r2SCAN predicts that a neutral In vacancy (6-fold site) in BaIn4Sb2 (C2/m) (28-atom cell) (remark: doubtful: the average over energy may be far from the value at the Fermi level itself, and can even change the other way) has a DOS within ~0.4 eV of EF of 0.361 states/eV per atom.

HSE06 predicts that Rh3PtGa2 (P2/m) has a DOS within ~0.4 eV of EF of 0.488 states/eV per atom.

r2SCAN gives In on the Ga site in Mg2Ir5GaB2 (P4/mbm) (1-in-4 replacement) (remark: doubtful) a DOS within ~0.4 eV of EF of 0.270 states/eV per atom.

HSE06 predicts that BaCa2Al (P2_1/m) has a DOS within ~0.4 eV of EF of 0.710 states/eV per atom.

HSE06 predicts that La6Rh10Pt2Ga3As9 (C2) (closely spaced dopants) has a DOS within ~0.4 eV of EF of 0.451 states/eV per atom.

HLE17 predicts that Si substituting for P in BaScP2O8 (P-3m1) (1 in 6) has a DOS within ~0.4 eV of EF of 0.800 states/eV per atom.

LDA predicts that CdI2-type HfTe2 has a DOS within ~0.4 eV of EF of 0.301 states/eV per atom.

HSE12s predicts that a neutral Pd-on-Ca antisite defect (16-fold site) in Ca3Pd7Ag2 (C2/m) (simulation box of 36 atoms) has a DOS within ~0.4 eV of EF of 0.344 states/eV per atom.